{"formula": "amorphous As25Se54Te21", "xc": "r²SCAN", "remark": "a learned potential made the glass", "εs": 15.8}
{"formula": "As12Sb50Se16S22 glass", "xc": "r²SCAN", "remark": "a learned potential made the glass", "εs": 31.5}